Computed values

When a Si₂Ge≡Si• centre near the HfO₂/SiO₂/Si₀.₇₅Ge₀.₂₅(001) interface, Si₀.₇₅Ge₀.₂₅ pseudomorphically strained to Si (0.4 Å into the Si0.75Ge0.25 from interface 1, the upper (001) face of Si0.75Ge0.25 against SiO2, total charge 0, reaction: Si• + HF → Si-F + H) is calculated with r²SCAN+rVV10 (remark: one path at one site in one model; not checked against measurements), the reaction energy from isolated reactants to isolated products is 0.15 eV.

When the etch step *LaBr2 + HBr(g) → *LaBr2-Br + H (on 1 O), where Br is shared with La (HBr splitting its H-Br bond; once the site has reacted with 2 HBr) on bare (0001) surface of hexagonal La₂O₃ (lateral cell size: 1.20 nm²) is calculated with r²SCAN+rVV10, the calculated pre-reaction bandgap of the thin slab with surface states is 4.12 eV and the calculated HOMO–LUMO gap of the thin slab with the reaction products adsorbed, including surface states is 4.02 eV.

We ran HSE06 on r²SCAN geometries on the 12 Ga atoms in gallium zinc oxide (amorphous, 1 Ga per 5 Zn) (defect-free quenched configuration #4) (remark: such values missed their lab check; a learned potential made the glass) and found that its all-site mean magnitude of C_Q (eQV_zz/h) for ⁷¹Ga is 15.8 MHz.

We ran harmonic transition-state theory on rev-vdW-DF2 on the surface reaction BH₂N(C(CH₃)(NCH₃))(CH₃)(ads) → Me-amd(ads) + BH₂(ads) on Rh(111) (Me-amd: N,N'-dimethylacetamidinate) (remark: this method missed its lab check on barriers; a lower, chelated state may have been missed) and found that its log10 of the rate constant of the forward reaction in s⁻¹ at 200 °C is 5.1, its log10 of the rate constant of the forward reaction in s⁻¹ at 300 °C is 6.6 and its log10 of the rate constant of the forward reaction in s⁻¹ at 400 °C is 7.6.

When an O atom (bonded to C; one of 3 alike) of intact adsorbed Co(CO)3(NO) on clean (111) surface of iridium (coverage 0.98 × 10¹⁴ cm⁻²) is calculated with r²SCAN ΔSCF on r²SCAN+rVV10 geometries (remark: not checked against measurements; at best metastable, as a reacted form is lower), the O 1s binding energy shift relative to O bonded to C in gas-phase Co(CO)₃(NO) (work function of the adsorbate-free surface added) is -3.24 eV, the O 1s BE shift, initial-state part (adsorbate-free surface WF added, reference: O bonded to C in gas-phase Co(CO)₃(NO)) is -0.40 eV and the O 1s BE shift due to final-state effects, referenced to O bound to C in Co(CO)₃(NO) vapor (WF of the adsorbate-free surface added to the BE) is -2.84 eV.

We ran r²SCAN+rVV10 on polar orthorhombic (Pca21) Hf0.5Zr0.5O2 with Al on 12.5% of the cation sites and compensating vacancies on 3.12% of the O sites (clamped to the polar phase's (001) plane at -2% biaxial strain, in its own lowest orientation, one quasi-random Hf14Zr14Al4O62 cell) and found that its cell volume divided by the number of cation sites is 32.78 Å3 and its mean in-plane stress (tensile positive) is -0.1 GPa.

We ran r²SCAN+rVV10 on antipolar orthorhombic Pbca ZrO₂ with an erbium cation fraction of 6.25% and a compensating oxygen-vacancy concentration of 1.56% of O sites (coherent with the (001) plane of the polar phase at -2% biaxial strain, in its own most stable orientation, one SQS supercell (Zr₃₀Er₂O₆₃)) (remark: not checked against measurements; 4f levels left out) and found that its calculated E_gap (counting any defect levels) is 3.82 eV.

We ran optB88-vdW//rev-vdW-DF2 on the reaction Al(CH3)2Cl* → Al(CH3)2* + Cl* on Al-terminated θ-CuAl2(001) precovered with 3.8 (Cp) per nm² (periodic surface cell of 1.83 square nanometres) (remark: the same calculation in rev-vdW-DF2 missed its lab check on clean surfaces' barriers; the surface itself rearranges; an adsorbed state may be short-lived; the barrier may be far too high, as the path may not begin at the reactant's lowest pose; the layer rearranges into a higher form than its reference, and a lower one may exist; the search may have missed a lower arrangement of the layer; only an estimate, as no saddle converged) and found that its activation energy from the adsorbed reactant is 1.22 eV.

When Sn on Ni's site in Ni2Al3 (P-3m1) (rich limits set by the pure elements or spontaneous vacancies, ignoring other compounds) is calculated with PBEsol on r²SCAN geometries (remark: not checked against measurements), the Sn impurity formation energy in the Ni-rich limit, referenced to bulk Sn is 3.02 eV and the Sn impurity formation energy in the Al-rich limit, referenced to bulk Sn is 1.47 eV.

When a Ga atom (bonded to 4 O; 2.57 Å from the defect) at two interstitial H from a split H2 (charge 0; as one H on metal and a hydroxyl; the metals nearest to either H are Zn at 1.7 Å, Zn at 1.7 Å, Zn at 2.3 Å, Ga at 2.4 Å and Ga at 2.6 Å) in a-InGaZnO₄ (low density, 5.53 g/cc) is calculated with r2SCAN meta-GGA (remark: not checked against measurements; a learned potential made the glass; with the core hole its sign may differ), the initial-state Ga 1s core-level shift (CLS) from the mean Ga binding energy in the defect-free film is 0.10 eV and the initial-state chemical shift of the Ga 1s XPS binding energy from the same atom's defect-free value is 0.15 eV.

We ran CCSD(T) with measured sublimation enthalpies on WCl₆(g) + 6 Zn(C₂H₅)₂(g) → W(s) + 6 Zn(C₂H₅)Cl(g) + 6 C₂H₄(g) + 3 H₂(g) and found that its reaction enthalpy at 298 K is -1.61 eV.

We ran HSE06-D3(BJ) on the band of the Si-O stretch of OH bonded to Si (mixed with the motion of the slab's own bonds; 3 modes per cell) at the reacting site after the step O-H* + HfI4 → O-HfI3* + HI on (101) surface of α-cristobalite SiO₂ with 4.9 Q³ silanols/nm² (slab model with a cell area of 1.6 nm²) (remark: not checked against measurements; the product may have lower forms) and found that its infrared band strength per cell for out-of-plane polarisation is 45 km/mol.

We ran RPBE//rev-vdW-DF2 on CH3CH(CH3)OH adsorbed on Ru(0001) precovered with 1.9 (MeCp) per nm² (1.59 nm² cell) (remark: the same calculation in rev-vdW-DF2 missed its lab check on clean surfaces) and found that its adsorption energy (negative values indicate binding) is 0.20 eV.

We ran DD-RSH-CAM on a potassium atom occupying a cadmium lattice site (KCd) in ordered Mg₀.₇₅Cd₀.₂₅Te (#215) (ordered alloy) (remark: a charge may not be stable; a lower state may be missing; a further charge may be stable; this method missed its lab check) and found that its highest stable charge state is 2 e.

We ran DFT (PBEsol) on a perovskite SrTiO₃/SrSnO₃ (110) superlattice (1:1 cation-plane layering, stress-free cell, P21 symmetry, pc axes with a ≤ b, single domain at 0 K under fixed strain) (remark: the same calculation in r2SCAN+rVV10 missed its lab check; omits the quantum motion that keeps real SrTiO3 non-polar) and found that its smallest eigenvalue of the static dielectric tensor is 23.8, its second-largest eigenvalue of the total (electronic + ionic) dielectric tensor is 27.3 and its highest principal value of the static permittivity tensor is 33.9.

When the deprotonation of [B(H₂PO₄)(OH)₂] to [B(HPO₄)(OH)₂]⁻ and H⁺ in aqueous solution (ligand, in any protonation state: phosphate) is calculated with r²SCAN-D4/SMD//B3LYP-D4 with no outer waters and a literature proton hydration energy (remark: the same calculation in ωB97M-V/SMD missed its lab check; the method's mean absolute error on like measurements is 4.0 log units), the ionisation constant pKa at 25 °C is -0.8.

We ran HSE06-D3(BJ)//r²SCAN+rVV10 with a CCSD(T) cluster correction on the etch step (*Si)(*SiF)2SiF + F2(g) → (*Si)(*SiF)SiF2 + *SiF2 (F2 breaking the Si-Si chain bond) on Si(110), with one F on each top Si atom (1.25 nm² cell) (remark: r2SCAN+rVV10 missed its lab check on barriers; a lower path may exist; for an etchant aimed at that atom, though a free one may go elsewhere) and found that its barrier height ΔE‡ above the adsorbed pre-reaction complex is 0.40 eV, its TS energy relative to isolated reactants is 0.32 eV and its overall forward barrier (maximum energy rise between any two states in reaction order) is 0.40 eV.

When interstitial H in amorphous Sn-Zn oxide (Sn:Zn = 1:1) (18 sampled sites that can trap electrons, Fermi level at the conduction band minimum) is calculated with HISS (remark: a learned potential made the glass; not checked against measurements), the fraction of sites for which q = +1 is the stable charge state is 89 % and the fraction of sites for which q = -1 is the stable charge state is 11 %.

We ran ωB97M-V/C-PCM//B3LYP-D4 on the wet-etch step in which H₃PO₄ in water breaks the Al-O bond of the Al₂O₃ cluster model Al(OH)F(H₂O)-OAl(OH)₂(H₂O) (3 additional explicit water molecules, 1 M etchant, pathway in which the metal first binds the incoming group) (remark: this method missed its lab check; the metal has fewer neighbors than in many solids, so may react far more easily than its film; the metal may hold too few waters; ωB97M-V's barriers on metals are below measured ones; forms with a further bridge, which can be much lower, were left out) and found that its activation free energy at 25 °C (largest rise from the reactants or any earlier minimum) is 71.4 kJ mol⁻¹ and its log10 of the Eyring rate constant per bond (s⁻¹) at 25 °C and 1 M etchant is 0.3.

When the reactant complex of the gas-phase protolysis Ni(tmeda)Cl2 + HN(CH3)2 → Ni(N(CH3)2)(tmeda)Cl + HCl (triplet; tmeda: tetramethylethylenediamine) is calculated with ωB97X-V, the distance between the H and Cl atoms that become bonded in the reaction is 2.54 angstrom and the H-Cl MBO (bond formed on reaction) is 0.05.

When Cl diffusion along the coincidence interface of Rh(111) with Ti-terminated TiN(111) (matched at 16:13 surface cells, rotated by 13.9°, TiN strained by -0.4% and -0.4%) is calculated with r2SCAN meta-GGA (remark: this method missed its lab check; an idealized interface), the Em of the substitutional Cl–Rh vacancy pair along [1̄01] is 2.87 eV, the Em of the substitutional Cl–Rh vacancy pair along [12̄1] is 2.87 eV, the migration activation energy Em of interstitial(cy) Cl parallel to [1̄01] is 1.97 eV and the migration activation energy Em of interstitial(cy) Cl parallel to [12̄1] is 1.97 eV.

We ran HSE06 hybrid DFT on Sr on Hf's site next to a vacancy of O in HfO2 (Pca21) (in its lowest form at each charge) (remark: not checked against measurements) and found that its relaxation volume at charge -1, Fermi level at the top of the valence band is 9.4 Å3 and its relaxation volume ΔV_rel of the -1 charge state, Fermi energy at the conduction band edge is 8.0 Å3.

When Sn interstitial in hydrogenated amorphous silicon carbonitride (a-SiCN:H, 21 at.% H) (q = 0, average of the lowest-energy sites of the cells) is calculated with r²SCAN+rVV10 on r²SCAN geometries (remark: not checked against measurements; the glass is a bond-switching model; the guest binds to a flaw of the glass in some cells; the glass settled further in some cells), the solution energy referenced to bulk Sn is 0.67 eV and the solution energy with a gas-phase Sn atom as reference is -2.72 eV.

We ran PBEsol on HSE06 geometries on Mo on Zr's site in monoclinic ZrO2 (P21/c) (charge -1, spin 3/2, about C1 symmetry, nucleus: O with 3 Zr at 2.14 to 2.25 Å and 1 Mo at 2.16 Å, 2.16 Å from the atom with the most spin) and found that its Fermi contact hyperfine coupling a_iso of ¹⁷O is 1.64 MHz, its ¹⁷O anisotropic HFCC A_aniso (A∥ = A_iso + 2A_aniso) is 1.12 MHz, its nuclear quadrupole coupling constant of ¹⁷O is -1.66 MHz and its atomic spin population (Voronoi partitioning) is 0.065 electrons.

When boron at an interstitial site (Bᵢ) in diamond (carbon) (net spin moment: 0 μB for charge +1, 1 μB for charge 0, metastable defect configuration for charge +1) is calculated with HISS (remark: such values missed their lab check), the vertical photoluminescence energy for electron capture at charge +1 is 4.56 eV, the vertical photoionization energy for electron emission from charge state 0 is 4.86 eV, the vertical emission energy for radiative capture of a hole by the defect in charge state 0 is 1.15 eV and the E_opt (vertical), hole photoionization to the valence band from charge +1 is 1.46 eV.

When the reaction Zr(C2H5)2* + 2 F* → Zr vacancy + ZrF2(C2H5)2(g) at a top Zr atom (originally bonded to 6 F; already out on the surface, 6.4 Å from its lattice site) on ZrO₂(1̄11) (monoclinic, fluorinated surface, 18.0 F/nm²) (reconstructed surface, 1.33 nm² cell) is calculated with ωB97M-V//r²SCAN+rVV10 (remark: not checked against measurements; the surface has many rebuilt forms, and lower ones may exist; the surface is metastable, as it has a lower form), the etch product desorption energy is 2.61 eV.

When Si on P's site at the P core of the Lomer edge dislocation in gallium phosphide (#216) (Burgers vector 1/2⟨110⟩, line along ⟨110⟩, glide plane (001), core structure: 5/7 ring, one defect per 15.4 Å of line) is calculated with HSE06 on r²SCAN geometries (remark: not checked against measurements; the crystal between the cell's cores is strongly sheared), the equilibrium charge state q at the dislocation core for EF = E_VBM + Eg/2 is -1 e, the most stable charge state in the bulk with the Fermi level at mid-gap is -1 e and the bulk defect level (0/-1) above Ev is 0.14 eV.

We ran r2SCAN meta-GGA on an In atom (bonded to 6 O; 3.93 Å from the defect) at an O vacancy (charge 0; the missing O was bonded to 2 Ga; nearest metals Ga at 1.7 Å, Ga at 1.7 Å, Zn at 2.7 Å, Ga at 2.9 Å and Zn at 3.1 Å) in amorphous oxide with a metal composition of In:Ga:Zn = 1:4:1 (remark: not checked against measurements; a learned potential made the glass; with the core hole its sign may differ) and found that its initial-state In 1s core-level shift (CLS) from the mean In binding energy in the defect-free film is -0.31 eV and its initial-state chemical shift of the In 1s XPS binding energy from the same atom's defect-free value is 0.01 eV.

When the 13 O atoms (those within 4 Å of the defect) at an O vacancy (charge +2; the missing O was bonded to 1 Ga and 3 Zn; nearest metals Zn at 2.5 Å, Zn at 2.7 Å, Zn at 2.8 Å, Zn at 2.9 Å and Ga at 3.0 Å) in gallium zinc oxide (amorphous, 1 Ga per 2 Zn) is calculated with r2SCAN meta-GGA (remark: not checked against measurements; a learned potential made the glass; includes a lasting rearrangement of the glass; without the cell's charged background, about 0.2 eV higher per unit of positive charge), the site-averaged initial-state O 1s CLBE shift relative to the same sites without the defect is -0.16 eV.

We ran PW6B95-D3(BJ)//ωB97X-D3(BJ) on the prereaction complex for the ligand exchange IrF₆(g) + Ga(CH₃)₃(g) → Ir(CH₃)F₅(g) + Ga(CH₃)₂F(g) (spin-3/2 state) (remark: not checked against measurements; strong spin-orbit coupling is left out) and found that its enthalpy relative to the separated reactants at 298 K is -165.3 kJ mol⁻¹.

We ran DFT (PBEsol) on perovskite BaTiO₃ with 2 In substituting for Ti and 1 O vacancy per 8 formula units (stress-free P1 cell, most stable ordering found, pseudocubic frame with a ≤ b ≤ c, single-domain state at 0 K, strain held fixed) (remark: the same calculation in r2SCAN+rVV10 missed its lab check; the cell is polar, so this may be a frozen ferroelectric's response) and found that its relative permittivity εr in the c direction from the D–E chord between ±1 MV/cm is 36.5, its polarization change ΔP from 0 to 1 MV/cm along the stiffer of the ±c directions is 2.69 μC cm⁻², its stored energy density at 1 MV/cm along c (stiffer field polarity) is 1.32 J/cm³, its change in c-axis polarization on applying 1 MV/cm along c with the softer polarity is 3.60 μC cm⁻² and its ESD at 1 MV/cm (along c, softer polarity) is 1.98 J/cm³.

When argon hopping between interstitial positions in tantalum nitride (#189) (kick-out path with Ar replacing lattice N, slowest axis, lying in the (001) plane) is calculated with r²SCAN+rVV10 + harmonic transition-state theory on rescaled r²SCAN geometries and vibrations (remark: not checked against measurements; the small cell strains the interstitial, raising its energy; the small cell strains the saddle, raising its energy; one saddle of the network is mostly a move of host atoms, with an assumed prefactor; a lower path may have been missed; most of the impurity would be trapped at vacancies, so a measured diffusivity would be lower), the log10 diffusivity (m²/s, T = 100 °C) is -55.8, the log10 diffusivity (m²/s, T = 400 °C) is -33.4, the log10 diffusivity (m²/s, T = 800 °C) is -22.9, the diffusion activation energy Q (from the slope of the Arrhenius plot at 400 °C) is 3.74 eV and the log10 of the diffusion pre-exponential factor D0 (m²/s) at 400 °C is -5.4.